DFT results

## Y8SiTe3Se3 (R-3m), neutral Se-on-Te antisite, 30-atom cell, from the pure elements
hybrid DFT (HSE06) results
remark: doubtful: it includes the strain energy of another functional's geometry
formation energy E_f: -0.8 eV

## monoclinic Cd₅SSeTe₃ (Cm), neutral antisite S on the Te sublattice (site 1 of 3), 30-atom cell, from the pure elements
MS1 results
remark: doubtful: it includes the strain energy of another functional's geometry
formation energy E_f: -0.3 eV

## monoclinic Sc₃AsTe₃ (P2₁/m), neutral vacancy on the Sc sublattice (next to 1 As and 5 Te), 28-atom cell, from the pure elements
hybrid DFT (HSE06) results
remark: doubtful: it includes the strain energy of another functional's geometry
formation energy E_f: 6.0 eV

## orthorhombic trivanadium heptoxide (Pmmn), neutral vacancy on the vanadium sublattice (8-fold site), 40-atom cell, O-rich
HSE06+D3(BJ) results
remark: doubtful: it includes the strain energy of another functional's geometry
formation energy E_f: 2.4 eV

## orthorhombic TiV₂Si₆ (C222), neutral vacancy on the Si sublattice (next to 5 Si, 1 Ti and 4 V), 36-atom cell, from the pure elements
PET-MAD-S 1.6 (machine-learned potential) results
formation energy E_f: 2.0 eV

## rhombohedral MgYSc₄Se₈ (R3m), neutral vacancy on the Se sublattice (next to 4 Sc), 28-atom cell, from the pure elements
optB88-vdW results
remark: doubtful: it includes the strain energy of another functional's geometry
formation energy E_f: 4.5 eV

## Mg4AuCu (I422), neutral Au-on-Mg antisite, 48-atom cell, from the pure elements
SOGGA results
remark: doubtful: it includes the strain energy of another functional's geometry
formation energy E_f: -0.1 eV

## orthorhombic Al₄P₂AsSb (Amm2), neutral antisite Sb on the P sublattice, 48-atom cell, from the pure elements
DFT-PBEsol results
formation energy E_f: 0.9 eV

## triclinic Ga₂Al₂NP₃ (P1), neutral antisite Ga on the P sublattice (site 2 of 3), 32-atom cell, from the pure elements
SevenNet-0 (machine-learned potential) results
formation energy E_f: 1.5 eV

## CaIrNi (C2/m), neutral Ir vacancy, 36-atom cell, from the pure elements
DFT (r2SCAN) results
formation energy E_f: 2.0 eV

## monoclinic PdAu₃Al (C2/m), neutral antisite Pd on the Au sublattice (next to 1 Al, 7 Au and 4 Pd), 30-atom cell, from the pure elements
PET-OMAD-S (machine-learned potential) results
formation energy E_f: -0.3 eV

## orthorhombic Mg₅PdZn₂ (Fmmm), neutral vacancy on the Pd sublattice, 32-atom cell, from the pure elements
hybrid DFT (HSE06) results
remark: doubtful: it includes the strain energy of another functional's geometry
formation energy E_f: 2.3 eV

## triclinic SrAg₉Zn₃ (P1̄), neutral Sr interstitial, 26-atom cell, from the pure elements
DFT (r2SCAN) results
remark: doubtful: the cell, or its vacuum, may be too small for this result
formation energy E_f: 1.7 eV

## orthorhombic Hf₄IrZn₃ (Pmmm), neutral vacancy on the Hf sublattice (next to 6 Hf, 4 Ir and 4 Zn), 32-atom cell, from the pure elements
DFT (r2SCAN) results
formation energy E_f: 1.5 eV

## YSc2In3N6 (P4mm), neutral Sc-on-In antisite (site 1 of 3), 48-atom cell, from the pure elements
DFT (r2SCAN) results
formation energy E_f: -4.4 eV

## tetragonal MgInAl (I4mm), neutral vacancy on the In sublattice, 27-atom cell, from the pure elements
DFT-PBEsol results
remark: doubtful
formation energy E_f: 0.7 eV

## tetragonal Zr₃Pt₄Sb₄ (I4̄2m), neutral vacancy on the Pt sublattice, 33-atom cell, from the pure elements
DFT-PBEsol results
formation energy E_f: 2.3 eV

## tetragonal SrPtGa₆ (P4/mmm), neutral antisite Pt on the Ga sublattice (5-fold site), 32-atom cell, from the pure elements
PET-MAD-S 1.6 (machine-learned potential) results
formation energy E_f: -1.1 eV

## hP16-tungsten triboride, neutral vacancy on the W sublattice (site 2 of 2), 48-atom cell, B-rich
mBEEF results
remark: doubtful: it includes the strain energy of another functional's geometry
formation energy E_f: 3.9 eV

## Y5Pd2Ag (Fmmm), neutral Ag vacancy, 32-atom cell, from the pure elements
hybrid DFT (HSE06) results
remark: doubtful: it includes the strain energy of another functional's geometry
formation energy E_f: 1.5 eV

## trigonal AcScTeO₆ (P312), neutral Li interstitial, 27-atom cell, from the pure elements
DFT (r2SCAN) results
formation energy E_f: -0.5 eV

## trigonal Ga₈TeSe₄S₃ (P3m1), neutral vacancy on the Se sublattice (site 2 of 4), 48-atom cell, from the pure elements
r2SCAN+D3(BJ) results
formation energy E_f: 3.2 eV

## monoclinic ScIn₇N₈ (C2/m), neutral vacancy on the N sublattice (site 1 of 4), 32-atom cell, from the pure elements
hybrid DFT (HSE06) results
remark: doubtful: it includes the strain energy of another functional's geometry
formation energy E_f: 2.3 eV

## rhombohedral Sc₈Si₃Te₄Se (R3̄m), neutral vacancy on the Te sublattice (site 1 of 2), 32-atom cell, from the pure elements
DFT (r2SCAN) results
formation energy E_f: 3.8 eV